First-principles data

Task: estimate the r2SCAN result for Sn2 Ti8 W1 [Immm, #71].
Answer: mean Bader charge (Ti) 0.79 e, mean Bader charge (W) -2.60 e and mean Bader charge (Sn) -1.87 e

Q: What does r2SCAN give for Al4 La2 Pd3 Sc1 [P-4m2, #115]?
A: The mean Bader charge (La) is 1.46 e, the mean Bader charge (Sc) is 1.36 e, the mean Bader charge (Pd) is -2.35 e and the mean Bader charge (Al) is 0.69 e.

Task: estimate the r2SCAN result for ZrSi2O6 [C2/c].
Answer: mean Bader charge (Zr) 2.74 e, mean Bader charge (Si) 3.34 e and mean Bader charge (O) -1.57 e

Task: estimate the r2SCAN+rVV10 result for Br1 Cs2 N2 [C2/m, #12].
Answer: mean Bader charge (Cs) 0.81 e, mean Bader charge (N) -0.39 e and mean Bader charge (Br) -0.84 e

Q: What does r2SCAN+rVV10 give for C15H11Br2N3Zn [C2/c, #15]?
A: The mean Bader charge (Zn) is 1.17 e, the mean Bader charge (C) is 0.21 e, the mean Bader charge (N) is -1.34 e, the mean Bader charge (H) is 0.10 e and the mean Bader charge (Br) is -0.66 e.

Q: What does r2SCAN+rVV10 give for UIBr2 [Cmcm]?
A: The mean Bader charge (U) is 1.95 e, the mean Bader charge (I) is -0.58 e and the mean Bader charge (Br) is -0.68 e.

Task: estimate the r2SCAN result for Co2 Ir1 Nb1 [Cmcm, #63].
Answer: mean Bader charge (Nb) 1.38 e, mean Bader charge (Co) -0.11 e and mean Bader charge (Ir) -1.16 e

Q: What does r2SCAN give for Li4 Nb1 O6 Rh1 [C2, #5]?
A: The mean Bader charge (Li) is 0.90 e, the mean Bader charge (Rh) is 1.26 e, the mean Bader charge (Nb) is 2.80 e and the mean Bader charge (O) is -1.28 e.